Crystal & System & Functional & Remark & C 1s XPS binding energy referred to the vacuum level of the surface before adsorption and calibrated to a single measured peak [eV] \\
\hline
SiO$_2$(101) (α-cristobalite, single SiOH: 4.9 nm⁻²) & C atom (in a molecule with no bond to the surface; bonded to 2 H and 2 C; C-C 1.52 to 1.53 Å) of intact adsorbed BuPO3H2, θ = 0.61 nm⁻² & HSE06 ΔSCF on r2SCAN+rVV10 geometries & its lab check passed, but had no case like this & 290.38 \\